Computed values

[DFT-LDA] CoPd2 (Immm): V/N = 13.0 Å³ per atom
[r²SCAN] Co3Si (Fm-3m), in the Ru3Si lattice: mean density of states in a window of roughly ±0.2 eV centred on EF = 0.840 states/eV per atom, average Fermi velocity = 3.188 10⁵ m/s, degree of spin polarisation around EF = -62.79 %, largest on-site spin moment = 2.104 Bohr magnetons
[DFT-LDA] Ge6PbSi5 (C222): V/N = 22.4 Å³ per atom
[DFT-LDA] RhRu3 (Pmm2): V/N = 13.2 Å³ per atom
[DD-r2SCANH] MgMnO6Te (P312), under 8 GPa (remark: not the ground state): largest on-site spin moment = 2.878 Bohr magnetons
[GGA-PBEsol] Ta3Mo4 (I4/mmm) (remark: without LO-TO splitting): ω_max(Γ) = 272 cm⁻¹
[HSE] cobalt phosphoselenide (P2_1/c), under 6 GPa: V/N = 14.1 Å³ per atom
[GGA-PBEsol] CdTe2Zn (R3m), -2% equibiaxial strain in (0001): elastic strain energy = 6.881 meV/atom, average in-plane stress (tensile positive) = -1.755 GPa
[MACE-MPA-0 (machine-learned potential)] CoPtTiZn (I-4m2): V/N = 13.8 Å³ per atom
[HSE] Ni5Al6 (Immm), +2% biaxial strain in the (001) plane: mean density of states in a window of roughly ±0.4 eV centred on EF = 0.292 states/eV per atom
[SCAN] CsI3K2 (P-3m1): computed minimum vertical band gap = 4.375 eV
[HSE] lanthanum pyrosilicate (C2/m), under 10 GPa: strong-absorption edge at α = 10 × 10⁴ cm⁻¹ = 7.359 eV, 589 nm reflectivity = 7.863 %, optical constant n at 589 nm = 1.779, optical constant k at λ = 589 nm = 0.000, optical constant n at 193 nm = 2.058, optical constant k at λ = 193 nm = 0.001 [lab value: La2Si2O7 (phase not stated) at ambient pressure: refractive index = 1.752 (at 589 nm, least principal value)]